1. Cp-covered Mo5Si3(110) surface terminated by Si, cell cross-section 1.68 nm^2: optB88-vdW//rev-vdW-DF2 (remark: not checked against measurements) average formation energy per adsorbate with respect to CH4 and H2 gases, 4.2 adsorbates/nm² 5.41 eV, average formation energy per adsorbate with respect to CH4 and H2 gases, 4.8 adsorbates/nm² 5.67 eV, average formation energy per adsorbate with respect to CH4 and H2 gases, 6.0 adsorbates/nm² 6.02 eV